| Compound | Symmetry | Theory | V/N [Å³/atom] |
|---|---|---|---|
| Li2ThAs2 | P-3m1 | r²SCAN | 22.4 |
| Pu2O2BrCl | P4mm | r2SCAN+rVV10 | 19.1 |
| ZnAu2SiTe4 | I-42m | r2SCAN+rVV10 | 28.9 |
| Li4ZnRuO6 | C2 | r²SCAN | 8.9 |